Computed values

gas-phase reaction SnF3 → SnF2 + F / PBE0-D3(BJ) / interatomic distance from tin to the fluorine atom of the leaving ligand in the reactant 1.909 Å / Σ(Wiberg-Mayer bond orders) to the leaving ligand 0.68 / relaxed force constant (1/compliance constant) of the scissile bond 369 N/m / total Bader charge of the departing ligand in the reactant complex -0.69 e / vertical bond dissociation energy, electronic energy only 265 kJ mol⁻¹